r²SCAN run on Mg3Si2 (space group P4_32_12, No. 96) finished: average net Bader charge per Mg atom = 1.54 e, average net Bader charge per Si atom = -2.31 e
r2SCAN+rVV10 run on K2Np2PuSe6 (space group C2/m, No. 12), 237Np Mössbauer spectroscopy finished: Np Mössbauer isomer shift with respect to NpAl2 = 15 mm/s
r²SCAN run on Sc6BiAs3P2 (space group C2/m, No. 12) finished: Bi-site V_zz = -9.38 ×10²¹ V/m², electric field gradient asymmetry η at the bismuth nucleus = 0.82, magnitude of the Bi quadrupole coupling constant = 95.7 MHz, highest nuclear quadrupole resonance frequency of bismuth = 15.1 MHz, P-site V_zz = -0.39 ×10²¹ V/m², electric field gradient asymmetry η at the phosphorus nucleus = 0.16
r2SCAN+rVV10 run on Ba8IrCu2 (space group C2/m, No. 12) finished: average net Bader charge per Ba atom = 0.58 e, average net Bader charge per Ir atom = -2.09 e, average net Bader charge per Cu atom = -1.26 e
r²SCAN run on Sr2Ag3Ga4Al (space group P-4m2, No. 115) finished: mean Sr Bader volume = 19.4 Å3, mean Ag Bader volume = 24.3 Å3, mean Ga Bader volume = 22.2 Å3, mean Al Bader volume = 15.2 Å3
r²SCAN run on Ba2CuAu3As4 (space group P-4m2, No. 115) finished: 4s orbital population per As atom (occupied states) = 1.8, mean energy of the filled arsenic 4s states measured from the Fermi level = -10.98 eV, 4p orbital population per As atom (occupied states) = 4.0, mean energy of the filled arsenic 4p states measured from the Fermi level = -3.29 eV
r2SCAN+SOC run on Ruddlesden-Popper Sr2ZrO4 finished: energy separation of the spin-split valence bands = 0.00 meV, α (VB spin splitting) = 0.00 eV Å, spin splitting of the conduction band = 0.00 meV, spin-splitting strength α in the conduction band = 0.00 eV Å
r²SCAN run on Sr2Pd5Cu2Bi (space group P4/mbm, No. 127) finished: average interband dielectric loss factor ε″ over the 800–2500 nm band = 28
r²SCAN run on La3Pd2Pt2Ge4 (space group Immm, No. 71) finished: unscreened intraband plasma energy = 3.48 eV, minimum unscreened plasma energy over polarizations = 2.79 eV, lowest plasmon energy = 12.89 eV, percentage of solar radiation absorbed by an opaque slab = 49 %, T_vis of a 10 nm film = 42 %, spectral width of the hyperbolic regime = 0.00 eV
r²SCAN run on LaNi2Al3 (space group Cmcm) finished: stiffness matrix element C11 = 155 GPa, stiffness matrix element C12 = 84.5 GPa, stiffness matrix element C13 = 51.4 GPa, stiffness matrix element C22 = 189 GPa, stiffness matrix element C23 = 55.0 GPa, stiffness matrix element C33 = 228 GPa
r²SCAN run on La3Rh8In (space group R3m, No. 160) finished: average net Bader charge per La atom = 1.40 e, average net Bader charge per Rh atom = -0.58 e, average net Bader charge per In atom = 0.49 e
r²SCAN run on Mn3Pd12Ge (space group P4/mmm, No. 123) finished: shortest Pd–Ge bond length = 2.74 Å, shortest Pd–Pd distance = 2.74 Å, shortest Mn–Pd bond length = 2.76 Å
r²SCAN run on NaGaNpO5 (space group C2/c, No. 15) finished: net spin moment = 0.00 μB/atom
r²SCAN run on Ba2LaBiO6 (space group Pn-3, No. 201) finished: density = 6.96 g cm⁻³
r²SCAN run on Sr2Pt5Si3 (space group Ibam, No. 72) finished: volume per atom = 18.9 Å3/atom
r²SCAN run on TiNi2Au (space group Pmmn) finished: average interband dielectric loss factor ε″ over the 800–2500 nm band = 34